Within DFT-PBE, Sn$_2$SbAs in P4/mmm, No. 123 (remark: doubtful: the cell and its end members may not have kept one structure) is found to have an energy of mixing from SnAs and SnSb in the Fm-3m structure of 37.10 meV/atom.